Q: What does HSE06 hybrid DFT give for Pb on Hf's site in monoclinic HfO2 in P21/c (charge -1, spin 1/2, about C1 symmetry, nucleus: Pb with 7 O at 2.16 to 2.46 Å, part of the defect and with the most spin) (remark: this charge is never the stable one; the isotropic part lacks core polarization)?
A: The A_iso(²⁰⁷Pb) is 43817 MHz and the anisotropic ²⁰⁷Pb hyperfine constant b (A∥ = a + 2b) is 26.3 MHz.